First-principles data

formula & case & functional & remark & result \\
\hline
antipolar Pbca HfO2 co-doped with 6.25% Sc on the cation sublattice and 3.12% H on the anion sublattice & zero stress, one Hf30Sc2O62H2 special quasirandom structure (SQS) & r2SCAN & not checked against measurements & pseudocubic lattice parameter, shortest axis 5.003 Å; middle pseudocubic lattice parameter 5.066 Å; largest of the three pseudocubic cell lengths 5.221 Å \\
Ga-doped antipolar orthorhombic Pbca ZrO2 with 12.5% Ga on the cation sites and 3.12% charge-compensating O vacancies on the O sites & epitaxial constraint: polar phase (111), biaxial strain 0%, orientation of lowest energy for this phase, 1 SQS, Zr28Ga4O62 & r2SCAN & not checked against measurements & pseudocubic lattice parameter, shortest axis 5.036 Å; middle pseudocubic lattice parameter 5.086 Å; largest of the three pseudocubic cell lengths 5.255 Å \\
tetragonal-phase ZrO2 with space group P42/nmc & on a (101) polar-phase template at +3% epitaxial strain, each phase in its own minimum-energy orientation & PBEsol & not checked against measurements; the tetragonal cell is distorted, and is tetragonal only on average & pseudocubic lattice parameter, shortest axis 5.060 Å; largest of the three pseudocubic cell lengths 5.209 Å \\
monoclinic (P21/c) Hf0.5Zr0.5O2 with Si on 3.12% of the cation sites and Ce on 3.12% of the cation sites & stress-free, one quasi-random Hf15Zr15SiCeO64 cell & LDA & not checked against measurements & pseudocubic lattice parameter, shortest axis 5.094 Å; middle pseudocubic lattice parameter 5.137 Å; largest of the three pseudocubic cell lengths 5.275 Å \\
antipolar orthorhombic (Pbca) Hf0.5Zr0.5O2 with Ti on 12.5% of the cation sites & clamped to the polar phase's (001) plane at 0% biaxial strain, in its own lowest orientation, one quasi-random Hf14Zr14Ti4O64 cell & r2SCAN & not checked against measurements & pseudocubic lattice parameter, shortest axis 4.977 Å; middle pseudocubic lattice parameter 5.009 Å; largest of the three pseudocubic cell lengths 5.266 Å \\
antipolar orthorhombic (Pbca) Hf0.5Zr0.5O2 with Y on 12.5% of the cation sites and compensating vacancies on 3.12% of the O sites & clamped to the polar phase's (001) plane at +2% biaxial strain, in its own lowest orientation, one quasi-random Hf14Zr14Y4O62 cell & LDA & not checked against measurements & pseudocubic lattice parameter, shortest axis 4.952 Å; middle pseudocubic lattice parameter 5.137 Å; largest of the three pseudocubic cell lengths 5.299 Å \\
polar orthorhombic Hf0.5Zr0.5O2 (space group 29) with cation-site Ba at 3.12% and compensating O vacancies on 1.56% of the O sublattice & epitaxial constraint: polar phase (001), biaxial strain -1%, orientation of lowest energy for this phase, 1 SQS, Zr16Hf15BaO63 & r2SCAN & not checked against measurements & pseudocubic lattice parameter, shortest axis 5.004 Å; middle pseudocubic lattice parameter 5.138 Å; largest of the three pseudocubic cell lengths 5.235 Å \\
polar Pca2₁ phase of Hf0.5Zr0.5O2 with 12.5 cat.% Ce & epitaxial constraint: polar phase (111), biaxial strain -2%, orientation of lowest energy for this phase, 1 SQS, Hf14Zr14Ce4O64 & r2SCAN+rVV10 & not checked against measurements & pseudocubic lattice parameter, shortest axis 5.073 Å; middle pseudocubic lattice parameter 5.096 Å; largest of the three pseudocubic cell lengths 5.236 Å \\